First-principles data

Compound & Symmetry & System & Theory & Remark & Result \\
\hline
orthorhombic NbVSi$_{2}$ (niobium vanadium silicide) & Cmmm, No. 65 & - & PBE & - & density of states at the Fermi level 0.657 states/eV per atom; mean Fermi velocity 4.914 10⁵ m/s \\
trigonal SnGeSe$_{4}$ & P$\bar{3}$m1, No. 164 & - & PBE+D3(BJ) & - & density of states at the Fermi level 0.165 states/eV per atom \\
Heusler MgNi$_{2}$In & Fm$\bar{3}$m, No. 225 & biaxially strained by +1.5% in the (001) plane, cell otherwise fixed & AM05 & - & density of states at the Fermi level 0.587 states/eV per atom; mean Fermi velocity 5.970 10⁵ m/s; energy relative to the unstrained cell 4.536 meV/atom; mean in-plane stress, positive in tension 3.488 GPa \\
hexagonal Ni$_{6}$BSn$_{2}$ & P$\bar{6}$2m, No. 189 & - & r²SCAN & - & density of states at the Fermi level 0.456 states/eV per atom \\
tetragonal AlBi2O6Ti & P4/mmm & - & PBE+U & - & density of states at the Fermi level 0.318 states/eV per atom \\
CuPH4 & Cmmm & - & rev-vdW-DF2 & - & density of states at the Fermi level 0.142 states/eV per atom \\
hexagonal intermetallic YGa$_{2}$ & P6/mmm, No. 191 & - & PBE & - & density of states at the Fermi level 0.423 states/eV per atom; mean Fermi velocity 6.466 10⁵ m/s \\
CaCu5-type YCu$_{5}$ & - & - & PBEsol & - & density of states at the Fermi level 0.553 states/eV per atom \\
TaV2MoCN3 & P3m1 & -1.2% biaxial strain in the (0001) plane & PBE & - & density of states at the Fermi level 0.280 states/eV per atom; energy relative to the unstrained cell 6.005 meV/atom; mean in-plane stress, positive in tension -8.398 GPa \\
rhombohedral TlAuNAs & R3m, No. 160 & P = 3 GPa & LDA & - & density of states at the Fermi level 0.460 states/eV per atom; mean Fermi velocity 7.100 10⁵ m/s \\
orthorhombic CsRbFe$_{4}$As$_{4}$ (cesium rubidium iron arsenide) & Cmmm, No. 65 & under biaxial strain of -3.6% in the (100) plane & PBE & - & density of states at the Fermi level 0.797 states/eV per atom; spin polarisation near the Fermi level -66.66 %; largest spin moment on one atom 0.928 μB; energy relative to the unstrained cell 18.60 meV/atom; mean in-plane stress, positive in tension -4.126 GPa \\
rhombohedral V$_{2}$CO & R$\bar{3}$m, No. 166 & - & PBE & - & density of states at the Fermi level 0.512 states/eV per atom; mean Fermi velocity 4.223 10⁵ m/s \\
Cu3Au-type Pt$_{3}$In & - & - & PBEsol & - & density of states at the Fermi level 0.808 states/eV per atom; mean Fermi velocity 3.844 10⁵ m/s; shear modulus (Hill average) 76.37 GPa; Young's modulus (Hill average) 206.2 GPa; elastic constant C11 300.3 GPa; elastic constant C12 194.2 GPa \\
orthorhombic TlInAsBr & Fmmm, No. 69 & under biaxial strain of -1% in the (100) plane & rVV10 & - & density of states at the Fermi level 0.258 states/eV per atom \\
tetragonal intermetallic Co$_{2}$ZrPt$_{2}$ & I4/mmm, No. 139 & - & r²SCAN & - & density of states at the Fermi level 0.579 states/eV per atom; spin polarisation near the Fermi level -35.75 %; largest spin moment on one atom 1.957 μB \\
rhombohedral TlInNP & R3m, No. 160 & P = 6 GPa & PBEsol & - & density of states at the Fermi level 0.189 states/eV per atom \\
cubic intermetallic AuMn & Pm$\bar{3}$m, No. 221 & - & PBEsol & not the ground state & density of states at the Fermi level 0.618 states/eV per atom; mean Fermi velocity 6.107 10⁵ m/s; spin polarisation near the Fermi level -49.92 %; shear modulus (Hill average) 36.91 GPa; Young's modulus (Hill average) 101.7 GPa; elastic constant C11 150.1 GPa \\
orthorhombic RuWO$_{5}$ (ruthenium tungsten oxide) & Amm2, No. 38 & - & PBEsol & - & density of states at the Fermi level 0.238 states/eV per atom; shear modulus (Hill average) 93.48 GPa; Young's modulus (Hill average) 245.5 GPa \\
trigonal TaMoS$_{2}$Se$_{2}$ & P3m1, No. 156 & - & LDA & - & density of states at the Fermi level 0.496 states/eV per atom \\
B11 TiCu & - & - & r²SCAN & - & density of states at the Fermi level 0.584 states/eV per atom; mean Fermi velocity 3.981 10⁵ m/s \\
rhombohedral PbSc$_{2}$NbO$_{6}$ (lead scandium niobium oxide) & R32, No. 155 & - & PBEsol & - & density of states at the Fermi level 0.595 states/eV per atom \\
tetragonal Y$_{6}$AlC$_{2}$Pb & P4/mmm, No. 123 & under biaxial strain of -2% in the (001) plane & WC & - & density of states at the Fermi level 0.307 states/eV per atom; energy relative to the unstrained cell 13.10 meV/atom; mean in-plane stress, positive in tension -4.673 GPa \\
cubic hafnium monosilicide (HfSi) & Fm$\bar{3}$m, No. 225 & - & PBEsol & - & density of states at the Fermi level 0.257 states/eV per atom; energy relative to the Pnma structure 299.5 meV/atom \\
TaRuC2 & P-6m2 & at 3 GPa & r²SCAN+rVV10 & - & density of states at the Fermi level 0.610 states/eV per atom; mean Fermi velocity 2.569 10⁵ m/s \\